the aqueous equilibrium [Fe(C2H3N3)(H2O)5]²⁺ + C2H3N3 ⇌ [Fe(C2H3N3)2(H2O)4]²⁺ + H2O, ligand, in any protonation state: 1,2,4-triazole / LC-ωPBE-D3(BJ)/SMD//B3LYP-D4 with no outer waters (remark: the same calculation in ωB97M-V/SMD missed its lab check; the method's mean absolute error on like measurements is 10.4 log units) / decadic logarithm of the complexation constant at 25 °C: -1.7
the aqueous equilibrium [Ti(H2O)6]³⁺ + C2H4NO2⁻ ⇌ [Ti(C2H5NO2)(OH)(H2O)4]²⁺ + H2O, ligand, in any protonation state: glycinate / r²SCAN-D4/SMD//B3LYP-D4 with 12 explicit outer waters (remark: the same calculation in ωB97M-V/SMD missed its lab check; the method's mean absolute error on like measurements is 2.9 log units) / decadic logarithm of the complexation constant at 25 °C: 9.8
aqueous-phase ligand exchange equilibrium [Cr(C₂H₃N₃)(H₂O)₅]³⁺ + C₂H₃N₃ ⇄ [Cr(C₂H₃N₃)₂(H₂O)₄]³⁺ + H₂O, ligand, in any protonation state: 1,2,4-triazole / PBE0-D3(BJ)/SMD//B3LYP-D4 with 12 explicit outer waters (remark: the same calculation in ωB97M-V/SMD missed its lab check; the method's mean absolute error on like measurements is 3.3 log units) / decadic logarithm of the complexation constant at 25 °C: 1.7
reaction [Pd(H₂O)₄]²⁺(aq) + I⁻(aq) ⇌ [PdI(H₂O)₃]⁺(aq) + H₂O / r²SCAN-D4/SMD//B3LYP-D4 with 12 explicit outer waters (remark: the same calculation in ωB97M-V/SMD missed its lab check; the method's mean absolute error on like measurements is 2.9 log units; a structure keeps a stray imaginary mode) / decadic logarithm of the complexation constant at 25 °C: 8.5
the aqueous equilibrium [Au(C2H3N3)(H2O)3]³⁺ + C2H3N3 ⇌ [Au(C2H3N3)2(H2O)2]³⁺ + H2O, ligand, in any protonation state: 1,2,4-triazole / PBE0-D3(BJ)/SMD//B3LYP-D4 with no outer waters (remark: the same calculation in ωB97M-V/SMD missed its lab check; the method's mean absolute error on like measurements is 10.0 log units) / decadic logarithm of the complexation constant at 25 °C: 14.1
reaction [RuBr(H₂O)₅]²⁺(aq) + Br⁻(aq) ⇌ [RuBr₂(H₂O)₄]⁺(aq) + H₂O / LC-ωPBE-D3(BJ)/SMD//B3LYP-D4 with no outer waters (remark: the same calculation in ωB97M-V/SMD missed its lab check; the method's mean absolute error on like measurements is 10.4 log units) / decadic logarithm of the complexation constant at 25 °C: 10.9
aqueous complexation reaction [Mn(H₂O)₆]³⁺ + SO₄²⁻ = [Mn(SO₄)(H₂O)₅]⁺ + H₂O, ligand, in any protonation state: sulfate / ωB97M-V/C-PCM//B3LYP-D4 with no outer waters (remark: the same calculation in ωB97M-V/SMD missed its lab check) / decadic logarithm of the complexation constant at 25 °C: 35.7
the aqueous equilibrium [Ba(H2O)9]²⁺ + C2H3O2⁻ ⇌ [Ba(C2H3O2)(H2O)8]⁺ + H2O, ligand, in any protonation state: acetate / PBE0-D3(BJ)/SMD//B3LYP-D4 with no outer waters (remark: the same calculation in ωB97M-V/SMD missed its lab check; the method's mean absolute error on like measurements is 10.0 log units) / decadic logarithm of the complexation constant at 25 °C: 3.2
[Ru(NO₃)(H₂O)₅]⁺(aq) + NO₃⁻(aq) ⇌ [Ru(NO₃)₂(H₂O)₄](aq) + H₂O, ligand, in any protonation state: nitrate / ωB97M-V/SMD//B3LYP-D4 with 12 explicit outer waters (remark: this method missed its lab check; the method's mean absolute error on like measurements is 2.5 log units) / decadic logarithm of the complexation constant at 25 °C: -1.0 / standard Gibbs free energy change for the reaction at 25 °C: 5.5 kJ mol⁻¹
ligand substitution [Ga(H₂O)₆]³⁺ + C₉H₆NO⁻ → [Ga(C₉H₆NO)(H₂O)₄]²⁺ + 2 H₂O in water, ligand, in any protonation state: 8-hydroxyquinolinate / ωB97M-V/SMD//B3LYP-D4 with 12 explicit outer waters (remark: this method missed its lab check; the method's mean absolute error on like measurements is 2.5 log units) / decadic logarithm of the complexation constant at 25 °C: 14.4 / standard Gibbs free energy change for the reaction at 25 °C: -82.1 kJ mol⁻¹
the aqueous equilibrium [Pb(H3SiO4)(H2O)3]⁺ + H3SiO4⁻ ⇌ [Pb(H3SiO4)2(H2O)2] + H2O, ligand, in any protonation state: silicate / PBE0-D3(BJ)/SMD//B3LYP-D4 with 12 explicit outer waters (remark: the same calculation in ωB97M-V/SMD missed its lab check; the method's mean absolute error on like measurements is 3.3 log units) / decadic logarithm of the complexation constant at 25 °C: 3.8
aqueous equilibrium [Ru(SO4)(H2O)5] + SO4²⁻ ⇌ [Ru(SO4)2(H2O)4]²⁻ + H2O, ligand, in any protonation state: sulfate / ωB97M-V/SMD//B3LYP-D4 with 12 explicit outer waters (remark: this method missed its lab check; the method's mean absolute error on like measurements is 2.5 log units) / decadic logarithm of the complexation constant at 25 °C: 3.0 / standard Gibbs free energy change for the reaction at 25 °C: -17.4 kJ mol⁻¹